| formula | symmetry | case | functional | remark | result |
|---|---|---|---|---|---|
| gas-phase reaction PbF3 → PbF2 + F | - | - | PBE0-D3(BJ) | - | bond dissociation energy at 298 K (as an enthalpy) 145.7 kJ/mol; reaction entropy at 298 K and 1 bar 119 J/(mol K) |
| reaction ring-C6* → chain-C6* on Co/Si-terminated CoSi(100) | - | chain-C6: a chain of bare carbon atoms, ring-C6: a ring of bare carbon atoms | RPBE//rev-vdW-DF2 | not checked against measurements; the surface itself rearranges | reaction energy relative to isolated adsorbed species, without coadsorbate interactions -1.55 eV |
| wurtzite GaN | P63mc | P on N's site next to interstitial H, charge 0, spin 1/2, about Cs symmetry | PBEsol on HSE06 geometries | this charge is never the stable one | N↑ − N↓ summed over all Ga atoms 0.27 electrons; N↑ − N↓ summed over all H atoms 0.32 electrons; N↑ − N↓ summed over all N atoms 0.25 electrons; N↑ − N↓ summed over all P atoms 0.15 electrons |
| amorphous InGaZnO4 | - | O atom (bonded to 1 In, 2 Ga and 2 Zn at 1.95 to 2.52 Å), defect-free, quenched sample 6 | r2SCAN with semicore states | such values missed their lab check; a learned potential made the glass | ¹⁷O NMR quadrupolar coupling parameter C_Q 1.48 MHz |
| cubic RuAl | Pm-3m | iron diffusing by the vacancy mechanism, substituting for Al, as a complex with a vacant Al site | r²SCAN | this method missed its lab check; the vacancy wasn't relaxed in its final electronic state | activation energy of diffusion at a fixed vacancy concentration 3.91 eV |
| a-SiO2 of ordinary density, built by bond switching, containing one interstitial In atom | - | net charge +2, mean of per-cell minimum-energy sites | r²SCAN | this method missed its lab check; the glass is a bond-switching model | distance between In and the closest atom 2.25 Å |
| conversion of aqueous [Cd(H2O)7]²⁺ to [Cd(OH)(H2O)5]⁺ and H⁺ accompanied by loss of one H2O | - | - | PBE0-D3(BJ)/SMD//B3LYP-D4 with 12 explicit outer waters | the same calculation in ωB97M-V/SMD missed its lab check; the method's mean absolute error on like measurements is 2.2 log units | acidity constant pK_a at 25 °C 4.4 |
| an isolated pair of neutral Sn and Hg atoms | - | lowest electronic state found, relative to the separate atoms | scalar-relativistic LDA | not checked against measurements | interaction energy at a separation of 0.4 Å 8657.7 eV; interaction energy at a separation of 0.45 Å 6044.0 eV; interaction energy at a separation of 0.5 Å 4369.5 eV; interaction energy at a separation of 0.6 Å 2451.0 eV; interaction energy at a separation of 0.7 Å 1416.5 eV; interaction energy at a separation of 0.8 Å 842.3 eV |
| HCl on Ir(111) with 5.8 preadsorbed CO per nm² | - | simulation cell of 1.03 nm² in the surface plane | r2SCAN+rVV10//rev-vdW-DF2 | the same calculation in rev-vdW-DF2 missed its lab check on clean surfaces | adsorption energy E_ads (negative = bound) -0.35 eV |
| SnF4(001) slab | - | reaction Sn* + 4 F* + HI(g) → Sn vacancy + SnF3I(g) + HF(g) at a top Sn atom (originally bonded to 6 F), lateral cell area of 1.65 nm² | RPBE//r2SCAN+rVV10 | r2SCAN+rVV10 missed its lab check on which materials etch | overall reaction energy per removed atom 0.74 eV |
| cubic ZnSe | F-43m | slip by 1/2[1-10] on the (111) plane, cut through the narrowly spaced double layer, i.e. the glide set | r²SCAN | not checked against measurements | unstable SFE with out-of-plane relaxation only 2480 mJ/m²; fractional slip displacement at the energy maximum, relaxed only along the plane normal 0.5; ideal shear strength (atoms relaxed only normal to the slip plane) 22.26 GPa |
| H in fcc Cu (at the Σ7 (321)[-111] STGB) | - | interstitial segregant, 4.18 atoms/nm² of boundary | r²SCAN | - | shortest hydrogen-copper distance 1.69 Å; q_Bader(H solute) -0.28 e; change in grain boundary normal expansion with respect to the clean boundary 0.06 Å |